Relaxed structures from a DFT study of Sn on Ga's site at the threading edge (a-type) dislocation in GaN (P63mc)

They can include metastable forms and reference structures, such as a clean host or a free molecule. Learned potentials proposed many of the starting structures, and made any amorphous part.

The defect in the dipole's cell (Ga339N340Sn, charge -1), relaxed in r2SCAN:
680
Lattice="27.1075 0 -0.0001 1.6682 27.6389 -0.0003 0 0 10.3674" pbc="T T T"
Ga 19.432 0.166 0.001
Ga 22.785 0.165 -0.001
Ga 16.041 0.341 0.003
Ga 26.203 0.346 0.001
Ga 2.51 0.54 0.001
Ga 12.646 0.547 0.001
Ga 5.907 0.701 0.001
Ga 9.264 0.707 0.001
Ga 0.71 3.083 -0.001
Ga 4.131 3.285 0
Ga 7.593 3.469 0.001
Ga 3.337 8.714 -0.001
Ga 2.976 20.045 -0.001
Ga 6.081 20.148 0
Ga 12.322 20.111 -0.001
Ga 9.207 20.17 0
Ga 20.476 22.381 0.04
Ga 17.257 22.651 0
Ga 7.614 22.911 -0.001
Ga 10.834 22.9 -0.001
Ga 22.759 24.992 0.008
Ga 19.284 25.196 0.011
Ga 26.271 25.24 0.001
Ga 2.577 25.446 0
Ga 15.888 25.426 -0.001
Ga 5.932 25.591 0
Ga 9.243 25.641 0
Ga 12.548 25.582 -0.001
N 21.163 8.384 1.946
N 24.296 8.403 1.946
N 18.04 8.452 1.946
N 27.409 8.517 1.945
N 14.952 8.599 1.945
N 3.342 8.733 1.939
N 11.938 8.814 1.934
N 6.17 9.143 1.893
N 9.124 9.198 1.885
N 19.653 11.205 1.936
N 22.713 11.166 1.936
N 25.768 11.246 1.937
N 16.624 11.354 1.939
N 1.665 11.452 1.937
N 13.632 11.558 1.937
N 4.596 11.769 1.924
N 10.699 11.832 1.921
N 7.641 11.922 1.918
N 21.196 13.948 1.923
N 24.229 13.966 1.924
N 18.195 14.106 1.93
N 27.217 14.173 1.932
N 15.213 14.317 1.935
N 3.071 14.455 1.933
N 12.236 14.532 1.933
N 6.108 14.624 1.932
N 9.189 14.647 1.932
N 22.724 16.655 1.897
N 19.749 16.838 1.917
N 25.688 16.872 1.922
N 16.781 17.078 1.93
N 1.536 17.167 1.934
N 4.571 17.343 1.938
N 13.783 17.265 1.936
N 7.65 17.413 1.939
N 10.735 17.386 1.939
N 24.141 19.516 1.887
N 18.421 19.823 1.915
N 27.036 19.872 1.929
N 15.399 19.994 1.936
N 2.976 20.054 1.94
N 12.322 20.118 1.943
N 6.08 20.152 1.944
N 9.206 20.173 1.945
N 20.445 22.502 1.922
N 24.958 22.455 1.948
N 28.243 22.683 1.949
N 22.788 0.143 1.969
N 19.437 0.153 1.971
N 16.029 0.334 1.966
N 26.203 0.311 1.964
N 2.509 0.506 1.964
N 12.641 0.521 1.966
N 5.904 0.68 1.969
N 9.26 0.689 1.97
N 17.813 2.928 1.964
N 21.126 2.87 1.962
N 24.441 2.907 1.963
N 0.711 3.052 1.963
N 14.448 3.089 1.964
N 4.13 3.251 1.968
N 11.044 3.288 1.968
N 7.591 3.46 1.982
N 19.518 5.629 1.957
N 22.766 5.613 1.957
N 16.255 5.723 1.959
N 26.038 5.677 1.958
N 2.258 5.832 1.963
N 12.939 5.895 1.962
N 5.677 6.104 1.974
N 9.525 6.17 1.973
N 21.368 19.584 1.978
N 17.265 22.639 1.955
N 4.381 22.83 1.952
N 14.045 22.802 1.952
N 7.612 22.902 1.953
N 10.831 22.893 1.953
N 22.774 24.976 1.982
N 19.256 25.232 1.97
N 26.274 25.204 1.966
N 2.578 25.414 1.96
N 15.877 25.405 1.96
N 5.93 25.569 1.961
N 9.24 25.625 1.962
N 12.542 25.565 1.961
Ga 22.692 18.447 2.541
Ga 19.841 18.696 2.535
Ga 18.883 21.635 2.543
Ga 19.46 2.004 2.592
Ga 22.783 1.997 2.591
Ga 26.158 2.146 2.593
Ga 16.094 2.163 2.593
Ga 2.459 2.339 2.596
Ga 12.707 2.357 2.596
Ga 5.891 2.532 2.599
Ga 9.292 2.544 2.599
Ga 21.137 4.713 2.591
Ga 24.413 4.75 2.591
Ga 17.865 4.771 2.591
Ga 0.628 4.884 2.593
Ga 14.554 4.921 2.592
Ga 4.021 5.081 2.599
Ga 11.17 5.123 2.597
Ga 7.58 5.319 2.636
Ga 19.58 7.471 2.591
Ga 22.736 7.454 2.591
Ga 25.89 7.516 2.592
Ga 16.444 7.562 2.592
Ga 1.907 7.654 2.595
Ga 13.351 7.715 2.593
Ga 4.939 7.866 2.596
Ga 10.352 7.922 2.592
Ga 21.172 10.221 2.589
Ga 24.262 10.239 2.59
Ga 18.096 10.292 2.59
Ga 15.062 10.443 2.59
Ga 27.331 10.354 2.591
Ga 3.236 10.571 2.59
Ga 12.069 10.652 2.587
Ga 6.155 10.937 2.589
Ga 9.152 10.98 2.587
Ga 19.656 13.037 2.583
Ga 22.715 12.993 2.583
Ga 25.773 13.074 2.586
Ga 16.646 13.197 2.584
Ga 1.67 13.29 2.587
Ga 13.66 13.402 2.586
Ga 4.632 13.582 2.59
Ga 10.687 13.64 2.589
Ga 7.654 13.719 2.59
Ga 21.189 15.767 2.57
Ga 24.249 15.779 2.575
Ga 18.205 15.949 2.571
Ga 27.243 16.003 2.585
Ga 15.231 16.164 2.583
Ga 3.099 16.282 2.588
Ga 6.127 16.441 2.591
Ga 12.232 16.359 2.588
Ga 9.189 16.464 2.591
Ga 25.678 18.683 2.586
Ga 16.871 18.927 2.576
Ga 1.503 19.002 2.587
Ga 13.834 19.1 2.586
Ga 4.552 19.171 2.59
Ga 7.649 19.24 2.591
Ga 10.754 19.214 2.59
Ga 26.705 21.679 2.582
Ga 15.623 21.821 2.577
Ga 2.802 21.876 2.586
Ga 12.42 21.949 2.586
Ga 6.016 21.981 2.588
Ga 9.222 22.004 2.589
Ga 20.912 24.178 2.577
Ga 24.592 24.264 2.592
Ga 17.523 24.453 2.575
Ga 28.037 24.5 2.587
Ga 14.175 24.631 2.585
Ga 4.291 24.658 2.588
Ga 7.598 24.737 2.59
Ga 10.879 24.727 2.589
Ga 22.768 26.86 2.589
Ga 19.355 27.042 2.588
Ga 26.199 27.04 2.59
Ga 2.512 27.243 2.592
Ga 15.964 27.233 2.591
Ga 5.907 27.408 2.592
Ga 12.589 27.405 2.592
Ga 9.253 27.468 2.593
Ga 7.663 8.435 2.717
Ga 23.704 21.179 2.671
N 21.138 4.728 4.55
N 24.413 4.768 4.55
N 19.583 7.469 4.539
N 22.736 7.454 4.539
N 25.886 7.515 4.538
N 1.893 7.647 4.533
N 16.453 7.555 4.537
N 13.373 7.7 4.532
N 4.911 7.843 4.525
N 10.391 7.893 4.52
N 7.67 8.144 4.512
N 21.172 10.207 4.531
N 24.268 10.227 4.532
N 18.09 10.274 4.531
N 27.341 10.337 4.531
N 15.055 10.42 4.531
N 3.249 10.552 4.529
N 12.062 10.63 4.526
N 6.174 10.892 4.507
N 9.141 10.939 4.503
N 19.646 13.011 4.521
N 22.721 12.973 4.521
N 25.792 13.053 4.523
N 16.627 13.166 4.525
N 1.691 13.268 4.527
N 13.643 13.376 4.528
N 4.652 13.556 4.522
N 10.672 13.616 4.521
N 7.657 13.697 4.517
N 21.187 15.73 4.505
N 24.271 15.75 4.506
N 18.174 15.902 4.51
N 27.259 15.985 4.522
N 15.212 16.135 4.526
N 3.115 16.261 4.527
N 12.217 16.337 4.528
N 6.134 16.424 4.528
N 9.184 16.448 4.528
N 22.74 18.395 4.467
N 19.765 18.603 4.477
N 25.665 18.679 4.511
N 16.855 18.896 4.521
N 1.502 18.985 4.529
N 13.825 19.083 4.532
N 4.553 19.16 4.534
N 7.648 19.232 4.536
N 10.749 19.203 4.535
N 23.551 21.282 4.52
N 18.854 21.605 4.522
N 26.686 21.687 4.54
N 15.625 21.815 4.539
N 2.799 21.88 4.543
N 12.422 21.949 4.544
N 6.015 21.985 4.544
N 9.221 22.007 4.544
N 19.459 2.031 4.558
N 22.788 2.025 4.557
N 16.096 2.191 4.556
N 26.162 2.181 4.554
N 2.461 2.374 4.558
N 12.707 2.387 4.56
N 5.893 2.556 4.568
N 9.29 2.566 4.568
N 17.867 4.787 4.55
N 0.625 4.909 4.551
N 14.561 4.94 4.551
N 4.018 5.11 4.561
N 11.175 5.147 4.56
N 7.585 5.329 4.593
N 20.958 24.254 4.557
N 24.601 24.303 4.561
N 17.524 24.482 4.551
N 28.037 24.526 4.552
N 14.175 24.649 4.551
N 4.29 24.679 4.551
N 10.879 24.742 4.551
N 7.598 24.752 4.551
N 22.775 26.896 4.566
N 19.363 27.076 4.559
N 26.206 27.08 4.556
N 2.515 27.278 4.555
N 15.963 27.264 4.557
N 5.909 27.435 4.557
N 12.586 27.429 4.558
N 9.252 27.489 4.558
Ga 24.078 19.559 5.142
Ga 24.912 22.455 5.149
Ga 19.435 0.175 5.186
Ga 22.787 0.169 5.183
Ga 26.202 0.345 5.184
Ga 16.035 0.352 5.189
Ga 2.509 0.538 5.185
Ga 12.647 0.545 5.185
Ga 5.907 0.699 5.185
Ga 9.265 0.705 5.185
Ga 17.812 2.947 5.182
Ga 21.124 2.886 5.182
Ga 24.442 2.93 5.182
Ga 0.71 3.083 5.183
Ga 14.453 3.11 5.183
Ga 4.131 3.284 5.183
Ga 11.048 3.317 5.182
Ga 7.594 3.468 5.185
Ga 19.519 5.636 5.18
Ga 22.765 5.622 5.18
Ga 16.26 5.73 5.178
Ga 26.033 5.69 5.179
Ga 2.252 5.846 5.176
Ga 12.949 5.902 5.173
Ga 5.68 6.128 5.172
Ga 9.523 6.2 5.169
Ga 18.042 8.444 5.181
Ga 21.163 8.38 5.181
Ga 24.295 8.399 5.181
Ga 27.406 8.508 5.183
Ga 14.959 8.583 5.181
Ga 3.336 8.715 5.183
Ga 11.951 8.792 5.179
Ga 6.207 9.088 5.164
Ga 9.101 9.143 5.158
Ga 19.647 11.193 5.179
Ga 22.714 11.156 5.18
Ga 25.775 11.234 5.181
Ga 16.617 11.335 5.179
Ga 1.676 11.435 5.18
Ga 13.627 11.536 5.178
Ga 4.62 11.742 5.176
Ga 10.684 11.805 5.175
Ga 7.646 11.899 5.175
Ga 21.19 13.932 5.175
Ga 24.236 13.952 5.179
Ga 18.181 14.082 5.175
Ga 27.231 14.158 5.177
Ga 15.203 14.296 5.176
Ga 3.091 14.434 5.179
Ga 12.224 14.512 5.179
Ga 6.119 14.608 5.18
Ga 9.186 14.632 5.18
Ga 22.727 16.631 5.174
Ga 19.726 16.786 5.168
Ga 25.687 16.865 5.17
Ga 1.545 17.148 5.178
Ga 16.776 17.056 5.172
Ga 13.778 17.247 5.18
Ga 4.578 17.329 5.182
Ga 7.653 17.404 5.183
Ga 10.733 17.373 5.182
Ga 18.444 19.789 5.177
Ga 27.012 19.86 5.175
Ga 2.965 20.044 5.182
Ga 15.414 19.979 5.179
Ga 6.078 20.148 5.183
Ga 12.33 20.11 5.183
Ga 9.209 20.169 5.183
Ga 17.293 22.641 5.178
Ga 28.227 22.691 5.172
Ga 4.376 22.84 5.18
Ga 14.067 22.805 5.18
Ga 7.614 22.91 5.182
Ga 10.841 22.898 5.182
Ga 22.772 25.009 5.194
Ga 19.267 25.245 5.198
Ga 26.267 25.239 5.184
Ga 2.574 25.443 5.183
Ga 15.891 25.42 5.183
Ga 5.931 25.589 5.183
Ga 9.244 25.639 5.184
Ga 12.551 25.579 5.183
Ga 21.311 19.262 5.285
Ga 20.374 22.556 5.284
N 26.204 0.312 7.148
N 2.51 0.507 7.148
N 12.642 0.52 7.149
N 17.814 2.926 7.148
N 21.125 2.869 7.146
N 24.441 2.907 7.147
N 0.712 3.053 7.147
N 14.449 3.087 7.148
N 19.518 5.629 7.141
N 22.766 5.613 7.14
N 16.255 5.722 7.143
N 26.038 5.677 7.142
N 2.258 5.833 7.146
N 12.939 5.894 7.146
N 21.163 8.383 7.13
N 24.296 8.404 7.13
N 18.04 8.451 7.13
N 27.409 8.517 7.129
N 14.951 8.598 7.129
N 3.342 8.733 7.122
N 11.938 8.814 7.118
N 6.17 9.143 7.077
N 9.124 9.198 7.069
N 19.653 11.205 7.12
N 22.713 11.166 7.12
N 25.767 11.247 7.121
N 16.623 11.352 7.122
N 1.665 11.452 7.12
N 13.632 11.557 7.12
N 4.596 11.769 7.108
N 10.698 11.832 7.105
N 7.641 11.922 7.102
N 21.196 13.949 7.107
N 24.227 13.97 7.11
N 18.193 14.102 7.114
N 27.217 14.173 7.114
N 15.212 14.315 7.118
N 3.071 14.455 7.117
N 12.235 14.532 7.116
N 6.107 14.624 7.115
N 9.188 14.647 7.115
N 22.721 16.664 7.091
N 19.738 16.822 7.096
N 25.685 16.868 7.1
N 16.779 17.072 7.112
N 1.535 17.167 7.119
N 4.57 17.343 7.121
N 13.782 17.265 7.12
N 7.65 17.413 7.123
N 10.734 17.385 7.122
N 21.317 19.527 7.085
N 24.133 19.519 7.056
N 18.408 19.814 7.1
N 27.036 19.875 7.114
N 15.394 19.995 7.118
N 2.976 20.054 7.122
N 12.32 20.118 7.126
N 6.08 20.152 7.127
N 9.206 20.173 7.128
N 20.457 22.466 7.109
N 24.997 22.474 7.107
N 17.267 22.638 7.121
N 28.257 22.688 7.126
N 4.385 22.831 7.133
N 14.047 22.802 7.132
N 7.614 22.903 7.136
N 10.832 22.893 7.135
N 26.28 25.209 7.149
N 2.581 25.417 7.143
N 15.878 25.403 7.143
N 5.931 25.57 7.144
N 9.24 25.625 7.145
N 12.543 25.565 7.144
N 19.438 0.148 7.154
N 22.788 0.142 7.153
N 16.033 0.327 7.151
N 5.905 0.68 7.153
N 9.261 0.689 7.153
N 4.13 3.252 7.151
N 11.045 3.287 7.152
N 7.591 3.46 7.165
N 5.677 6.105 7.158
N 9.525 6.169 7.157
N 22.782 24.97 7.167
N 19.265 25.216 7.157
Ga 22.696 18.466 7.746
Ga 19.46 2.002 7.777
Ga 22.783 1.997 7.775
Ga 26.159 2.147 7.777
Ga 16.096 2.159 7.779
Ga 2.459 2.34 7.78
Ga 12.708 2.356 7.78
Ga 5.891 2.533 7.783
Ga 9.292 2.544 7.782
Ga 21.136 4.712 7.775
Ga 24.412 4.75 7.775
Ga 17.865 4.77 7.775
Ga 0.628 4.885 7.777
Ga 14.555 4.92 7.776
Ga 4.021 5.081 7.783
Ga 11.17 5.122 7.78
Ga 7.58 5.319 7.82
Ga 19.58 7.471 7.775
Ga 22.736 7.454 7.775
Ga 25.89 7.516 7.776
Ga 16.444 7.562 7.776
Ga 1.907 7.654 7.779
Ga 13.351 7.714 7.777
Ga 4.939 7.866 7.78
Ga 10.352 7.922 7.776
Ga 21.172 10.221 7.773
Ga 24.262 10.24 7.774
Ga 18.096 10.292 7.774
Ga 15.061 10.442 7.774
Ga 27.331 10.354 7.775
Ga 3.236 10.571 7.773
Ga 12.069 10.651 7.771
Ga 6.155 10.937 7.773
Ga 9.152 10.98 7.77
Ga 19.656 13.037 7.769
Ga 22.714 12.994 7.768
Ga 25.772 13.076 7.771
Ga 16.644 13.194 7.77
Ga 1.669 13.29 7.77
Ga 13.659 13.401 7.769
Ga 4.631 13.582 7.774
Ga 10.686 13.64 7.773
Ga 7.654 13.719 7.774
Ga 21.187 15.767 7.76
Ga 24.246 15.783 7.769
Ga 18.197 15.94 7.768
Ga 27.241 16.002 7.767
Ga 15.228 16.161 7.767
Ga 3.099 16.282 7.773
Ga 6.127 16.44 7.775
Ga 12.231 16.358 7.773
Ga 9.188 16.464 7.775
Ga 19.797 18.67 7.758
Ga 25.678 18.678 7.753
Ga 16.854 18.92 7.761
Ga 1.505 19.002 7.77
Ga 13.829 19.101 7.771
Ga 4.552 19.17 7.773
Ga 7.649 19.24 7.774
Ga 10.753 19.214 7.773
Ga 18.851 21.618 7.756
Ga 26.734 21.687 7.768
Ga 15.62 21.821 7.764
Ga 2.81 21.877 7.768
Ga 12.42 21.949 7.769
Ga 6.019 21.981 7.771
Ga 9.222 22.004 7.772
Ga 20.932 24.167 7.784
Ga 24.606 24.268 7.779
Ga 17.519 24.449 7.767
Ga 28.043 24.503 7.771
Ga 14.175 24.631 7.77
Ga 4.293 24.659 7.772
Ga 7.598 24.737 7.773
Ga 10.88 24.727 7.772
Ga 22.77 26.858 7.776
Ga 19.359 27.032 7.782
Ga 26.202 27.043 7.774
Ga 2.513 27.244 7.775
Ga 15.964 27.231 7.776
Ga 5.907 27.409 7.776
Ga 12.589 27.405 7.775
Ga 9.253 27.468 7.776
Ga 7.663 8.435 7.901
Ga 23.83 21.183 7.859
N 19.458 2.026 9.742
N 22.787 2.022 9.741
N 16.098 2.185 9.74
N 26.162 2.181 9.738
N 2.461 2.375 9.742
N 12.706 2.389 9.743
N 21.138 4.726 9.734
N 17.868 4.785 9.734
N 24.413 4.768 9.733
N 0.624 4.909 9.735
N 14.563 4.938 9.735
N 4.018 5.111 9.744
N 11.175 5.148 9.744
N 19.584 7.469 9.723
N 22.735 7.454 9.723
N 25.885 7.516 9.721
N 1.892 7.648 9.717
N 16.454 7.556 9.721
N 13.374 7.7 9.715
N 4.911 7.843 9.708
N 10.391 7.893 9.704
N 7.671 8.144 9.696
N 21.172 10.21 9.715
N 24.266 10.229 9.715
N 18.092 10.276 9.715
N 27.339 10.34 9.715
N 15.057 10.421 9.715
N 3.25 10.55 9.712
N 12.063 10.63 9.71
N 6.174 10.892 9.691
N 9.141 10.939 9.686
N 19.649 13.017 9.706
N 22.718 12.98 9.706
N 25.784 13.062 9.708
N 16.632 13.171 9.711
N 1.693 13.264 9.71
N 13.643 13.374 9.712
N 4.652 13.555 9.705
N 10.672 13.615 9.704
N 7.658 13.696 9.701
N 21.184 15.748 9.689
N 24.248 15.778 9.698
N 18.191 15.917 9.704
N 27.266 15.973 9.704
N 15.211 16.131 9.71
N 3.118 16.259 9.711
N 12.216 16.336 9.712
N 6.136 16.423 9.711
N 9.184 16.447 9.711
N 22.719 18.472 9.661
N 19.772 18.638 9.68
N 25.718 18.647 9.679
N 16.822 18.885 9.702
N 1.521 18.981 9.711
N 13.813 19.081 9.716
N 4.56 19.158 9.717
N 7.649 19.231 9.719
N 10.745 19.202 9.719
N 23.713 21.232 9.691
N 18.72 21.623 9.7
N 26.728 21.69 9.726
N 15.584 21.82 9.723
N 2.813 21.88 9.726
N 12.407 21.95 9.726
N 6.019 21.985 9.727
N 9.218 22.007 9.727
N 20.96 24.21 9.744
N 24.611 24.295 9.748
N 17.511 24.489 9.736
N 28.043 24.529 9.736
N 4.293 24.681 9.735
N 10.876 24.743 9.735
N 14.169 24.653 9.735
N 7.598 24.753 9.735
N 19.366 27.054 9.747
N 26.207 27.081 9.74
N 2.516 27.281 9.738
N 15.96 27.268 9.74
N 5.909 27.436 9.741
N 12.585 27.432 9.741
N 9.252 27.491 9.742
N 5.893 2.557 9.752
N 9.29 2.568 9.752
N 7.585 5.33 9.777
N 22.775 26.886 9.751
Ga 6.207 9.087 10.347
Ga 9.102 9.143 10.342
Ga 22.695 16.703 10.349
Ga 24.166 19.507 10.341
Ga 18.399 19.796 10.343
Sn 21.36 19.964 10.311
Ga 17.813 2.944 10.366
Ga 21.123 2.884 10.366
Ga 24.441 2.93 10.365
Ga 14.454 3.108 10.366
Ga 11.048 3.318 10.366
Ga 19.519 5.636 10.363
Ga 22.764 5.622 10.364
Ga 16.261 5.73 10.361
Ga 26.032 5.691 10.362
Ga 2.251 5.847 10.359
Ga 12.95 5.902 10.356
Ga 5.68 6.128 10.355
Ga 9.523 6.2 10.352
Ga 18.042 8.445 10.364
Ga 21.163 8.382 10.364
Ga 24.294 8.401 10.365
Ga 27.405 8.509 10.366
Ga 14.96 8.584 10.364
Ga 11.952 8.792 10.363
Ga 19.649 11.198 10.363
Ga 22.713 11.162 10.363
Ga 25.772 11.239 10.364
Ga 16.619 11.338 10.363
Ga 1.677 11.433 10.364
Ga 13.627 11.536 10.362
Ga 4.62 11.741 10.36
Ga 10.685 11.805 10.359
Ga 7.646 11.898 10.358
Ga 21.191 13.95 10.358
Ga 24.226 13.971 10.36
Ga 18.188 14.096 10.358
Ga 27.233 14.152 10.362
Ga 15.203 14.295 10.36
Ga 3.091 14.432 10.363
Ga 12.224 14.511 10.363
Ga 6.119 14.607 10.364
Ga 9.186 14.631 10.363
Ga 19.751 16.85 10.353
Ga 25.696 16.847 10.358
Ga 1.548 17.145 10.361
Ga 16.777 17.052 10.356
Ga 13.778 17.246 10.363
Ga 4.579 17.329 10.366
Ga 7.654 17.403 10.366
Ga 10.733 17.373 10.366
Ga 27.038 19.859 10.357
Ga 15.397 19.984 10.362
Ga 24.967 22.459 10.359
Ga 28.25 22.696 10.362
Ga 4.383 22.842 10.365
Ga 14.047 22.809 10.365
